crystal & space group & method & result \\
\hline
Y$_{8}$MgS$_{4}$ & I4/m, #87 & r2SCAN+rVV10 & average QTAIM atomic volume of Y 23.7 Å³; average QTAIM atomic volume of Mg 38.1 Å³; average QTAIM atomic volume of S 26.3 Å³ \\
Ag$_{2}$PdO$_{2}$ & Immm, #71 & r²SCAN & average QTAIM atomic volume of Ag 16.7 Å³; average QTAIM atomic volume of Pd 14.2 Å³; average QTAIM atomic volume of O 10.3 Å³ \\
SrRuGa$_{4}$ & Pmma, #51 & r²SCAN & average QTAIM atomic volume of Sr 19.0 Å³; average QTAIM atomic volume of Ru 20.6 Å³; average QTAIM atomic volume of Ga 19.6 Å³ \\
rock-salt LaO & Fm-3m & r²SCAN & average QTAIM atomic volume of La 21.0 Å³; average QTAIM atomic volume of O 13.1 Å³ \\
NiCu$_{4}$Zn$_{3}$ & C2/m, #12 & r²SCAN & average QTAIM atomic volume of Ni 12.1 Å³; average QTAIM atomic volume of Cu 12.0 Å³; average QTAIM atomic volume of Zn 12.0 Å³ \\
Sc$_{2}$PdGa$_{8}$ & P4/mmm, #123 & r²SCAN & average QTAIM atomic volume of Sc 11.3 Å³; average QTAIM atomic volume of Pd 19.1 Å³; average QTAIM atomic volume of Ga 18.2 Å³ \\
TaAl$_{10}$ & Fd$\bar{3}$m, #227 & r²SCAN & average QTAIM atomic volume of Ta 31.4 Å³; average QTAIM atomic volume of Al 16.3 Å³ \\
SrCe$_{3}$S$_{6}$ & P2$_{1}$/m, #11 & r2SCAN+rVV10 & average QTAIM atomic volume of Sr 19.8 Å³; average QTAIM atomic volume of Ce 19.4 Å³; average QTAIM atomic volume of S 30.0 Å³ \\